We ran MS0 on CuAu₂As (P4/mmm, No. 123) and found that its ΔEf is 0.1 eV per atom.
We ran rVV10 on PtSnNbTe₆ (R3, No. 146) and found that its ΔEf is -0.2 eV per atom.
We ran optB88-vdW on Cd3PbTe4 (Pm-3m) (remark: doubtful: it includes the strain energy of another functional's geometry) and found that its ΔEf is -0.3 eV per atom.
We ran PBEsol on In₃ZnAu₂ (Pn3̄m, No. 224) and found that its ΔEf is -0.2 eV per atom.
We ran TPSS on Cd₂AsCl (R3m, No. 160) (remark: doubtful: it includes the strain energy of another functional's geometry) and found that its ΔEf is -0.3 eV per atom.
When Pd₄RhSc₅ (P4/mmm, No. 123) is calculated with optB86b-vdW (remark: doubtful: it includes the strain energy of another functional's geometry), the ΔEf is -0.9 eV per atom.
When Pt₂V₂Se₅Te₃ (P3m1, No. 156) is calculated with rVV10, the ΔEf is -0.4 eV per atom.
When Ni₃W (Pmmn, No. 59) is calculated with RPA@r2SCAN, the ΔEf is -0.1 eV per atom.